* GaAlPSb in R3m, no. 160: GGA-PBEsol (remark: without LO-TO splitting) highest Γ-point phonon frequency 366 1/cm
* K₂Au₃ (100) in Immm, no. 71, 4.8-Å-thick slab: r²SCAN electronic density of states near the Fermi level (within about 0.2 eV) 0.243 states/eV per atom